At the GFN1-xTB (tight binding) level, CoNi2Si6 [I4/mmm] (+4.5% shear strain between [001] and [100]) (remark: doubtful: this method may have relaxed the cell to another structure than the given one) shows an energy relative to the unstrained cell of 0.304 meV/atom and a shear stress of 2.020 GPa. At the GFN1-xTB (tight binding) level, ordered InP₀.₈As₀.₂ [Imm2] (+3% uniaxial strain along [010]) shows an energy relative to the unstrained cell of 4.847 meV/atom and a uniaxial stress, positive in tension of 1.938 GPa. At the PBEsol level, an ultrathin sheet of ordered MoS₀.₅Se₁.₅ (+2% uniaxial strain in its plane, at right angles to a shortest lattice vector) shows an energy relative to the unstrained cell of 4.002 meV/atom and a uniaxial stress, positive in tension of 2.216 N/m. According to PET-OMat-S (machine-learned potential), dihafnium nitride [P4₂/mnm] (+2% biaxial strain in the (001) plane, other dimensions held) has an energy relative to the unstrained cell of 15.77 meV/atom and a mean in-plane stress, positive in tension of 7.771 GPa. According to PET-OMAD-S+D3(BJ) (machine-learned potential), scheelite-type INaO₄ [I4₁/a] (+3% biaxial strain in the (001) plane, other dimensions held) has an energy relative to the unstrained cell of 6.088 meV/atom and a mean in-plane stress, positive in tension of 2.072 GPa. At the LDA level, ordered AlP₀.₅As₀.₅ [R3m] (+2.4% biaxial strain in the (0001) plane) shows an energy relative to the unstrained cell of 13.08 meV/atom and a mean in-plane stress, positive in tension of 3.994 GPa. According to PBE, cadmoselite (cadmium selenide) (+1.5% biaxial strain in the (0001) plane, other dimensions held) has an energy relative to the unstrained cell of 4.202 meV/atom and a mean in-plane stress, positive in tension of 1.449 GPa. According to PET-OMat-S (machine-learned potential), tantalum vanadium molybdenum carbide (TaVMoC₂) [R3m] (+3% uniaxial strain along [1-100]) has an energy relative to the unstrained cell of 10.78 meV/atom and a uniaxial stress, positive in tension of 9.818 GPa.